Computed values

Compound	Symmetry	Case	Theory	Remark	Hole mass (harmonic mean over directions) [m_e]
BiNbO4	P-1	-0.5% biaxial strain in the (010) plane	r²SCAN	doubtful	1.284
C4Si3	#12	-	GFN1-xTB (tight binding)	-	0.594
K3O4Sb	#218	-4.5% biaxial strain parallel to (001)	BLYP+D3	doubtful	4.746
Si3Ge2Sn	I-4m2	-	OFR2	-	0.141